Within CCSD(T)//ωB97X-D3(BJ), the gas-phase ligand exchange GeH3CH2CH3 + Zn(C2H5)2 → GeH2(CH2CH3)2 + ZnH(C2H5) (remark: not checked against measurements) is found to have a molar reaction enthalpy ΔrH at T = 298 K of -7.6 kJ mol⁻¹.
Within r²SCAN, Cl on O's site next to Hf on Zr's site in monoclinic ZrO2 [P21/c] (charge +1, on the O site with 3 Zr at 2.05 to 2.16 Å, atom: Cl with 1 Hf at 2.42 Å, 4 Zr at 2.43 to 3.30 Å and 9 O at 2.65 to 3.07 Å, part of the defect) is found to have a Cl Bader charge q (ground state) of -0.68 e.